Computed values

crystal	system	functional	remark	molecular desorption activation energy from the local Arrhenius slope at 250 °C [eV]	base-10 logarithm of the rate constant for desorption of the intact molecule in s⁻¹ at 150 °C	base-10 logarithm of the rate constant for desorption of the intact molecule in s⁻¹ at 250 °C	base-10 logarithm of the rate constant for desorption of the intact molecule in s⁻¹ at 350 °C
amorphous SiO2 film surface with an areal OH density of 4.1/nm²	Hf(NO3)4 adsorbed on a full inhibitor layer of acetic acid (bound by AcOH + OH* → C2H3O2* + H2O; 3.4 per nm²), less one molecule per cell,, simulation cell cross-section 1.45 nm²	transition-state theory on HSE06-D3(BJ)//r2SCAN+rVV10	not checked against measurements; one patch of a glass that a learned potential made; the slab has a lower form; with estimated vibrations	1.22	5.3	8.1	10.0